compound  symmetry  system  functional  remark  result
Cu5Co2Ni5  C2/m  -  DFT (r2SCAN)  -  density of states within about 0.4 eV of the Fermi level 0.838 states/eV per atom; spin polarisation near the Fermi level -60.52 %; largest spin moment on one atom 2.041 μB
Sn5Te6  R-3m  -  r²SCAN+rVV10  -  density of states within about 0.4 eV of the Fermi level 0.416 states/eV per atom
MnFePtCo  Imm2  uniaxial [100] strain of -2.4%  HSE12s  doubtful: it relaxed to a cell whose proportions differ from the given one's by over 8%  density of states within about 0.4 eV of the Fermi level 0.322 states/eV per atom; largest spin moment on one atom 4.455 μB; energy relative to the unstrained cell 6.346 meV/atom; uniaxial stress, positive in tension -3.461 GPa
Zn2V3MnO8  R-3m  -  DFT (r2SCAN)  -  density of states within about 0.4 eV of the Fermi level 0.434 states/eV per atom; spin polarisation near the Fermi level 99.65 %; largest spin moment on one atom 3.836 μB
Nb2Se5  Pmma  -  HLE17  -  density of states within about 0.4 eV of the Fermi level 0.786 states/eV per atom
In3AsSb2  P-3m1  +1.6% uniaxial strain along [0001]  BLYP  -  density of states within about 0.4 eV of the Fermi level 0.545 states/eV per atom
HfVSe3Te  Pm  -  rVV10  -  density of states within about 0.4 eV of the Fermi level 0.550 states/eV per atom; spin polarisation near the Fermi level 66.27 %; largest spin moment on one atom 1.392 μB
NbMoSeTe3  P-6m2  uniaxial [1-100] strain of -1.5%  DFT (LDA)  -  density of states within about 0.4 eV of the Fermi level 0.551 states/eV per atom
Sc2MnAgC  P4/mmm  +2.25% shear strain between [001] and [110]  revTPSS  -  density of states within about 0.4 eV of the Fermi level 0.613 states/eV per atom; largest spin moment on one atom 2.733 μB; energy relative to the unstrained cell 1.561 meV/atom; shear stress 1.379 GPa
WTa3Te8  P-6m2  -  SCAN  -  density of states within about 0.4 eV of the Fermi level 0.541 states/eV per atom
V10NbW  C2/m  Immm-type ordering  hybrid DFT (HSE06)  -  density of states within about 0.4 eV of the Fermi level 1.161 states/eV per atom
Ni6Au2SnPb11  Pm  -  DFT (LDA)  -  density of states within about 0.4 eV of the Fermi level 0.511 states/eV per atom